DFT results

compound	space group	case	theory	remark	result
GaAs(110) (bare)	-	band of the symmetric Mo-O stretch of O bonded to Ga and Mo (one mode per cell) at the reacting site after the step MoO2Cl2 → MoO2Cl* + Cl*, 1.4 nm² cell	rev-vdW-DF2	not checked against measurements; the product may have lower forms	infrared intensity I_⊥ (per cell, field perpendicular to the surface plane) 0.1 km/mol
cubic diamond (carbon)	-	boron–boron defect pair (B_C–B_C), charge -1, spin 1/2, about D3d symmetry	DFT-HSE06	-	N↑ − N↓ summed over all B atoms 0.62 electrons; N↑ − N↓ summed over all C atoms 0.38 electrons
amorphous ternary oxide containing gallium and zinc in a mole ratio of 5 to 1	-	H atom (neighbours Ga at 1.63 Å (which has 4 O), Ga at 2.08 Å (4 O); nearest O at 2.34 and 2.38 Å) at an O vacancy holding one H (charge -1; as H on metal; the missing O was bonded to 2 Ga and 2 Zn; nearest metals Zn at 1.6 Å, Ga at 1.8 Å, Ga at 2.1 Å, Zn at 2.2 Å and Ga at 3.2 Å)	LAK on r2SCAN geometries	such values missed their lab check, which had only other elements; a learned potential made the glass; metals trap two of the electrons	²H quadrupole coupling constant C_Q 0.055 MHz; quadrupolar asymmetry parameter η_Q 0.39
aluminium arsenide (AlAs)	#216	As knock-on, bonded to 4 Al, 144-atom cell at 0 K, kicked along [-0.08 -1 -0.75], 33° from pointing at a bonded neighbour, on a line that passes 0.6 Å from the As atom 4.0 Å ahead, one trajectory after a recoil of 46.9 eV	r2SCAN molecular dynamics	-	distance of the primary knock-on atom (PKA) from its initial position at 675.47 fs 4.28 Å; distance of the primary knock-on atom (PKA) from its initial position at 1011.42 fs 3.62 Å; distance of the primary knock-on atom (PKA) from its initial position at 1517.87 fs 3.98 Å
Si2N2O	Cmc21	B on Si's site next to C on N's site, charge -1, spin 1/2, about C1 symmetry, nucleus: Si with 1 O at 1.63 Å, 2 N at 1.72 to 1.75 Å and 1 C at 1.81 Å, 1.81 Å from the atom with the most spin	r2SCAN on HSE06 geometries	-	net spin within the atom's Voronoi cell 0.021 electrons
Ru2Al3	#139	gold dopant on an aluminum site, the lowest of the inequivalent sites	RPBE on r2SCAN geometries	not checked against measurements	Au impurity formation energy, referenced to bulk Au and bulk Al 2.07 eV
hafnium zirconate (HfZrO4)	#7	tungsten–silicon defect pair (W_Hf–Si_Hf), polar orthorhombic phase, Hf and Zr in alternate (001) planes, charge 0, spin 1, about C1 symmetry, nucleus: O with 1 W at 1.97 Å and 2 Zr at 2.01 to 2.11 Å, 1.97 Å from the atom with the most spin	DFT-HSE06	-	p-projected spin magnetization within the atom's PAW sphere 0.018 electrons
clean α-Al2O3(1-102) surface	-	O atom (bonded to H and C, and to Al of the surface; donating 2 H bonds to O) of intact adsorbed acetylacetone (enol), coverage 0.82 per nm²	r2SCAN on r2SCAN+rVV10 geometries	at best metastable, as a reacted form is lower	O Bader charge (ground state) -1.31 e; Bader charge on O in the core-hole state, including the charge of the hole -0.81 e; increase in the adsorbate's Bader electron population with the core hole (an overestimate of the charge transfer) 0.18
amorphous InGaZnO4 of low density (5.53 g/cm³)	-	O atom (bonded to 1 In, 1 Ga and 2 Zn; 2.10 Å from the defect) at an O vacancy with one H 4.3 Å away (charge +1; as H on metal; the missing O was bonded to 3 Ga and 1 Zn; the metals nearest to the vacant site are Ga at 2.1 Å, Zn at 2.2 Å, Ga at 2.4 Å, Ga at 2.5 Å and Ga at 3.1 Å)	DFT-r2SCAN	not checked against measurements; a learned potential made the glass; the structure isn't a minimum in HSE06; without the cell's charged background, about 0.2 eV higher per unit of positive charge; with the core hole its sign may differ	initial-state O 1s core-level shift (CLS) from the mean O binding energy in the defect-free film 0.26 eV; initial-state oxygen 1s core-electron binding energy minus that of the same atom without the defect 0.34 eV
GaN(0001) surface precovered with 3/4 ML OH and 1/4 ML H2O atop Ga, with 7.6 HCl per nm² then adsorbed	-	1.05 nm² cell	r2SCAN+rVV10	a rebuilt layer, which a real surface needn't reach; the polar slab has an unscreened field; the starting surface has a lower form	mean q_Bader(O) after modification, lifted surface O bonded to 1 added H atoms -1.18 e
rutile GeO2	P42/mnm	Co on Ge's site, charge 0, spin 1/2, about D2h symmetry, nucleus: Ge with 6 O at 1.87 to 1.92 Å, 3.42 Å from the atom with the most spin, mean of 4 alike	r2SCAN on HSE06 geometries	the isotropic part lacks core polarization	⁷³Ge Fermi contact hyperfine interaction -0.16 MHz; b(⁷³Ge) (hyperfine tensor with A∥ = a + 2b) -0.05 MHz
wurtzite aluminium nitride	#186	nitrogen–scandium defect pair (N_i–Sc_Al), charge +2, spin 1/2, about Cs symmetry, nucleus: N with 4 Al at 1.84 to 1.91 Å, 3.02 Å from the atom with the most spin, mean of 2 alike	DFT-HSE06	-	¹⁴N principal hyperfine coupling constant (smallest in magnitude) 1.22 MHz; intermediate-magnitude principal value of the ¹⁴N hyperfine tensor 1.24 MHz; largest-magnitude principal component of the nitrogen-14 hyperfine interaction 4.13 MHz; core polarisation term of the ¹⁴N isotropic HFCC -0.82 MHz
polar orthorhombic (Pca21) HfO2 with Lu on 6.25% of the cation sites and compensating vacancies on 1.56% of the O sites	-	(111) film at +2% biaxial strain, one quasi-random Hf30Lu2O63 cell, uniform polarization reversal through the tetragonal structure	DFT (LDA)	not checked against measurements	polarization reversal barrier 47.6 meV per formula unit; energy of the switched state referenced to the as-built state, dopants staying on the same sites 8.7 meV per formula unit; spontaneous polarisation along c, taken as half the switched charge 47.8 μC/cm2
IrAl(110)/O-terminated α-quartz SiO2(0001) coincidence interface with Cu substituted on Al sites	-	one solute atom per 1.27 nm², matched at 10:6 surface cells, rotated by 0°, SiO2 strained by 1.4% and -0.6%	RPBE	not checked against measurements; an idealized interface, with no sites tried inside the SiO2; the partner has distorted	minimum segregation energy over all sites, relative to a substitutional site in bulk IrAl (negative if bound) 0.66 eV
Cd-doped BAs (F-43m, 6.25% of B sites substituted, 2.3×10²¹ cm⁻³)	-	periodic array of neutral dopants, at the undoped r2SCAN lattice, no spin-orbit coupling	DFT-r2SCAN	the same calculation in HSE06 missed its lab check	calculated hole-induced band gap change in the pristine host (jellium model, equal carrier density) 0.038 eV; optical effective mass m*_opt of the dopant-free host with as many holes and a uniform neutralizing background 0.381 m_e; unscreened Drude plasma frequency of the pure host with equivalent jellium-compensated hole doping 2.87 eV
normal spinel magnesium aluminium oxide	-	tungsten dopant on an aluminum site	DD-RSH-CAM	spin-orbit coupling matters here, and is left out; less sure for a partly filled d or f shell; a charge may not be stable; the host's gap may be too wide	trap level E_t − E_v (-1/-2) 9.04 eV; trap depth E_c − E_t (-1/-2) 0.20 eV
an O vacancy with added 2 H near the interface of amorphous La2O3 on amorphous HfO2	-	0.5 Å into the amorphous HfO2 from interface 1	DFT-HSE06	one site in one model	net spin moment of the cell at charge +2 0.00 Bohr magnetons
ScF3(100) at its fivefold site	-	reaction Sc(OiPr)2* + F* → Sc vacancy + ScF(OiPr)2(g) at a top Sc atom (originally bonded to 5 F), 1.62 nm² cell	RPBE//r2SCAN+rVV10	not checked against measurements; a state may be metastable; includes a rearrangement of the surface; the vacancy's form may be peculiar to r2SCAN+rVV10	E_des(etch product) 3.57 eV
amorphous In-Ga-Zn-O (In:Ga:Zn = 1:2:1)	-	O atom (bonded to 1 In and 2 Ga at 1.85 to 2.35 Å), defect-free, quenched sample 5	HSE06 on r2SCAN geometries	such values missed their lab check; a learned potential made the glass	¹⁷O quadrupolar coupling constant C_Q 6.18 MHz
amorphous ternary oxide containing gallium and zinc in a mole ratio of 1 to 1	-	Zn atom (bonded to 4 O; 3.24 Å from the defect) at interstitial H (charge -1; as a hydroxyl; nearest metals Zn at 2.4 Å, Zn at 2.4 Å, Zn at 2.5 Å, Zn at 2.6 Å and Ga at 2.7 Å)	DFT-r2SCAN	such values missed their lab check; a learned potential made the glass; metals trap two of the electrons; includes a lasting rearrangement of the glass	⁶⁷Zn C_Q -15.3 MHz; quadrupolar asymmetry parameter η_Q 0.04
Ga_Si near the SiO2/Al0.25Ga0.75N polar-face interfaces	-	1.8 Å into the amorphous SiO2 from interface 1, the metal face, (0001), of Al0.25Ga0.75N against SiO2, at a site bonded to 4 O	HISS	one site in one model; involves a charge at which the stack's own anions bond to each other; the same calculation in HSE06 missed its lab check	effective correlation energy U (negative for negative-U behavior), charge state 0 0.20 eV
tungsten monocarbide (WC)	#187	B_i migration, on the way B takes a site of C and pushes that atom out, in the fastest direction, within the (001) plane, under 1 bar each of B2H6 and H2, as if the solution stayed dilute and no compound formed	PBEsol + harmonic transition-state theory on rescaled r2SCAN geometries and vibrations	not checked against measurements; a lower path may have been missed	common logarithm of the permeability coefficient in atoms per metre per second at 100 °C -39.1
amorphous ternary oxide containing indium and zinc in a mole ratio of 1 to 1	-	O atom (neighbours Zn at 1.99 Å (which has 4 O), Zn at 2.05 Å (4 O), Zn at 2.06 Å (4 O), In at 2.26 Å (5 O)), defect-free, quenched sample 6, 1 eV broadening, energy scale calibrated to ZnO's measured peak	r2SCAN with half a core hole	not checked against measurements; a learned potential made the glass	O K-edge absorption intensity at the top of peak 1 of 3 (as a cross section) 1.19 Mb; O K-edge XAS intensity at the top of peak 2 of 3 (as a cross section) 0.99 Mb; absolute height of the 3rd of 3 oxygen K-edge absorption peaks 0.72 Mb
monoclinic zirconium(IV) oxide	#14	iron dopant on a zirconium site, charge -1, 5 unpaired electrons	DFT-PBEsol	-	on-site spring constant k_min of iron in the most compliant direction 8.6 eV/Å²; intermediate principal on-site spring constant k_mid of iron 11.1 eV/Å²; on-site IFC of Fe (stiffest axis) 11.4 eV/Å²
elementary step Ru(acac)3* → Ru(CH3C(O)CHC(CH2)O)(acac)2* + H* on Ru(0001) with 15.7 Zn nm⁻² preadsorbed	-	1.59 nm² cell, acac: acetylacetonate	rev-vdW-DF2	this method missed its lab check on clean surfaces' barriers	E_TS − E_IS, with the adsorbed reactant as initial state 1.46 eV; apparent activation barrier, referenced to the gas-phase reactant 0.90 eV
ferroelectric orthorhombic hafnium(IV) oxide	-	magnesium–carbon defect pair (Mg_Hf–C_O), charge +1, at a 3-fold site of O, C1 symmetry	RPBE at r2SCAN's lattice	-	mean C–O distance (defect C to 2 O neighbours) 1.411 Å
O3 on Ir(211) in the presence of preadsorbed EtCp (1.6 ligands/nm²)	-	1.82 nm² cell	rev-vdW-DF2	includes a transfer of charge that depends on the cell, and is probably overstated; an adsorbed state may be short-lived; only a state on top of the layer, and a chemisorbed one may have been missed; it may split as it lands	Bader charge on the adsorbate (net) -0.52 e; work-function difference between the surface with and without the adsorbate 0.75 eV; highest adsorbate normal-mode frequency (harmonic approximation) 1023 1/cm
In substituting for Hf near the a-HfO2/a-In3GaZn2O8 interface	-	0.7 Å into the amorphous HfO2 from interface 2, at a site bonded to 8 O	DFT-r2SCAN	one site in one model; the glass itself may hold the carrier; includes a wider rearrangement of the stack; involves a charge at which the stack's own anions bond to each other; the same calculation in HSE06 missed its lab check	E_t − E_v (+1/-1), a-In3GaZn2O8 0.14 eV
LiF(100) facet	-	ligand transfer F* + AlCl3 → Cl* + AlFCl2, which hands Cl to a top Li atom (originally bonded to 5 F), 1.18 nm² cell	r2SCAN+rVV10	-	ZPE(TS) − ZPE(adsorbed state) 0.03 eV; ZPE(TS) − ZPE(separated reactants) 0.07 eV; ZPE correction to the adsorption energy before reaction 0.04 eV; ZPE correction to the reaction energy (separated reactants → separated products) 0.00 eV
elemental silicon (Si)	#227	Na interstitial at the Lomer dislocation, Burgers vector 1/2⟨110⟩, line along ⟨110⟩, glide plane (001), core structure: 5/7 ring, one defect per 15.4 Å of line	DFT-r2SCAN	this method missed its lab check; the crystal between the cell's cores is strongly sheared	defect–dislocation binding energy at E_F = E_V + 0.21 eV, positive for attraction 1.67 eV; defect–dislocation binding energy at E_F = E_V + 0.54 eV, positive for attraction 1.67 eV
second intermediate in the aqueous cleavage of the Si-Ge bond of Si(OH)-Ge at a corner of a ten-atom cage cut from silicon and capped with H, as on a (111) face, with Si elsewhere (a cluster model of SiGe) by HF	-	3 further explicit waters, etchant at 1 mol/L, associative path; at this point: with the bond broken and a new group on the center	B3LYP-D4/C-PCM	-	distance between the central Si and the leaving Ge 3.902 Å; Si-F bond length (entering group) 1.659 Å; angle between the newly formed bond and the leaving-group bond 178 degrees
reaction SiH3Cl* → SiH2Cl* + H* on Si-terminated CoSi2(111) precovered with 2.7 Me-amd per nm²	-	1.49 nm² cell, Me-amd: N,N'-dimethylacetamidinate	rev-vdW-DF2	this method missed its lab check on clean surfaces' barriers; the layer has a lower arrangement that the search missed; DFT didn't follow the whole path	E_TS − E_IS, with the adsorbed reactant as initial state 0.30 eV